{"compound": "monoclinic CuPt2S4", "space_group": "P2/m", "method": "DFT-r2SCAN", "rms displacement along one axis at 0 K (Cu) [Å]": 0.050, "rms displacement along one axis at 0 K (Pt) [Å]": 0.028, "rms displacement along one axis at 0 K (S) [Å]": 0.045}
{"compound": "orthorhombic LaNi2In", "space_group": "Pmma", "method": "DFT-r2SCAN", "rms displacement along one axis at 0 K (La) [Å]": 0.038, "rms displacement along one axis at 0 K (Ni) [Å]": 0.047, "rms displacement along one axis at 0 K (In) [Å]": 0.040}